Crystal	Space group	Case	Method	Remark	Result
Cu5 S1	C2/m	-	r2SCAN	-	computed band gap 0.00 eV
Mo2 Se5 Te1 Zr1	P3m1	-	LDA	-	density of states within about 0.2 eV of the Fermi level 0.404 states/eV per atom
C$_{9}$H$_{5}$N	P$\bar{1}$	P = 1.5 GPa	PBEsol+D3	doubtful	hole mass (harmonic mean over directions) 2.080 m_e
P1 Ta1	I4$_{1}$md	-	LAK	-	volume 16.1 Å³/atom
LiSbF6	Fm-3m	-	SCAN+rVV10	-	formation energy -2.75 eV/atom
Bi1 Li2 Se6 Ta1	R$\bar{3}$	-	HSE06	doubtful	density of states within about 0.2 eV of the Fermi level 0.518 states/eV per atom
Co1 Mn1 Ti6	Cmmm	-	PET-MAD-S 1.6 (machine-learned potential)	-	energy relative to the I4/mmm order -1.809 meV/atom
C$_{24}$H$_{12}$Cl$_{4}$N$_{4}$O$_{2}$S$_{8}$	P$\bar{1}$	P = 1.5 GPa	LDA	-	density of states within about 0.4 eV of the Fermi level 0.072 states/eV per atom